DFT results

V_O near the SiO2/4H-SiC interface, polar (0001) and (000-1) faces, 5.2 Å into the amorphous SiO2 from interface 1, the Si face, (0001), of 4H-SiC against SiO2, total charge 0, reaction: Si-Si + a free H atom → Si• + H-Si, or a bridge of H / HSE06 + transition-state theory with a kT/h prefactor (remark: one path at one site in one model; more than one step, with one saddle converged; not checked against measurements) / log10 of the zero-point-corrected reverse rate per second (at 125 °C): -9.6 / log10 of the zero-point-corrected reverse rate per second (at 400 °C): -0.2
Si(001)/SiO2 interface, model 2, Si dangling bond (backed by three Si, a model of the Pb1 centre) near the interface, 1.1 Å into the Si from interface 2, total charge 0, reaction: Si• + HF → Si-F + H / r2SCAN + transition-state theory with a kT/h prefactor (remark: one path at one site in one model; the released atom ends up bonded, not free; an end point may not be fully relaxed; the products have a lower arrangement; not checked against measurements) / log10 of the zero-point-corrected reverse rate per second (at 125 °C): -4.7 / log10 of the zero-point-corrected reverse rate per second (at 400 °C): 2.7